DFT results

Formula & Symmetry & Functional & Calculated band gap [eV] \\
\hline
Zn$_{5}$HgSe$_{2}$Te$_{4}$ & No. 156 & DFT (LDA) & 0.00 \\